[DFT-LDA] RP-structured Ca3Hf2O7, stress-free, space group Cmc21, the ideal Ruddlesden-Popper cell's axes a ≤ b (remark: not checked against measurements): average Hf polar off-centering along a = 0.039 Å, average polar displacement of Hf along b = 0.039 Å, c component of the average Hf polar displacement = 0.000 Å, ionic polarization P_ion (nominal charges) = 15.1 μC/cm2
[r2SCAN+rVV10] perovskite SrHfO3 with 1 substitutional Hf_Sr and 1 V_Sr in 8 formula units, lowest arrangement found, stress-free, space group Pmm2, pseudocubic axes a ≤ b ≤ c (remark: not checked against measurements; includes local shifts around the defects): average Hf polar off-centering along a = 0.000 Å, average polar displacement of Hf along b = 0.000 Å, c component of the average Hf polar displacement = 0.098 Å, ionic polarization P_ion (nominal charges) = 11.7 μC/cm2
[r2SCAN+rVV10] perovskite (SrHfO3)_8 containing 4 substitutional Ca at Sr positions, one quasi-random cell, stress-free, space group Pm, pseudocubic axes a ≤ b ≤ c (remark: not checked against measurements; the perovskite cell's tilts and polarity may come from its cation order; includes local shifts around the defects): average Hf polar off-centering along a = 0.000 Å, average polar displacement of Hf along b = 0.007 Å, c component of the average Hf polar displacement = 0.007 Å, ionic polarization P_ion (nominal charges) = 2.0 μC/cm2
[r2SCAN+rVV10] perovskite-phase SrHfO3 with Y occupying 1 of the Hf sites and F occupying 1 of the O sites in 8 formula units, lowest arrangement found, stress-free, space group P1, pseudocubic axes a ≤ b ≤ c (remark: not checked against measurements; includes local shifts around the defects): average Hf polar off-centering along a = 0.014 Å, average polar displacement of Hf along b = 0.001 Å, c component of the average Hf polar displacement = 0.006 Å, ionic polarization P_ion (nominal charges) = 1.3 μC/cm2